DFT results

crystal	system	functional	remark	interatomic Hf-F distance in the activated complex (bond made by the reaction) [Å]	r(F-H) at the TS, bond broken [Å]	lower bound on the barrier's imaginary frequency along the reaction coordinate at the transition state [1/cm]
bare monoclinic HfO2(001)	etch step *HfF2 + HF(g) → *HfF2-F + H (on 1 O), where F is shared with Hf (HF splitting its H-F bond; once the site has reacted with 2 HF), 1.06 nm² cell	r2SCAN+rVV10	the saddle covers only a later part of the step; the saddle may be that of another motion; the surface is metastable, as it has a lower form	2.21	1.63	157